According to PBEsol+SOC, CoMnS3 (P21/m) has a net magnetization of 0.46 μB/atom. At the DFT (PBEsol) level, CuSO4 (I-4) (remark: doubtful: the cells may be in different spin or electronic states, so their differences needn't come from the stated change) shows a net magnetization of 0.17 μB/atom. According to HSE06 hybrid DFT, rubidium tetrafluoromanganate(II) (#69) has a net magnetization of 0.00 μB/atom. According to DFT (PBEsol), FeNaO3 (#148) has a net magnetization of 0.00 μB/atom. At the PBEsol+SOC level, Co2KS2 (#139) (remark: doubtful: the result may owe much to the strain of another method's geometry) shows a net magnetization of 0.81 μB/atom. At the OFR2 level, Zn3Au4Mn (#139) shows a net magnetization of 0.50 μB/atom. According to r2SCAN meta-GGA, Ru2CuAg3 (#38) (-1.5% biaxial strain in the (001) plane) has a net magnetization of 0.66 μB/atom. At the DFT-LDA level, paramontroseite VO2 (Pnma) (+1% uniaxial strain along [001]) shows a net magnetization of 0.33 μB/atom. At the r2SCAN meta-GGA level, MnSrNa2P2O8 (#164) (on the lattice of Na2BaMnP2O8) shows a net magnetization of 0.36 μB/atom. According to r2SCAN meta-GGA, MnRbCs2O4 (#44) (spins parallel) has a net magnetization of 0.25 μB/atom. At the HSE06 hybrid DFT level, CuAu3Re (#15) shows a net magnetization of 0.53 μB/atom. At the OFR2 level, Ru3Mg2O8 (#12) shows a net magnetization of 0.12 μB/atom. At the DFT-LDA level, Mg6MnO8 (Fm-3m) shows a net magnetization of 0.20 μB/atom. At the r2SCAN meta-GGA level, Fe3Ta2Hf (#123) shows a net magnetization of 0.35 μB/atom. At the rVV10 level, CrAsS4 (#12) (started as C2/m (form 2)) shows a net magnetization of 0.32 μB/atom. At the WC level, Ag3Ni4 (#139) shows a net magnetization of 0.28 μB/atom.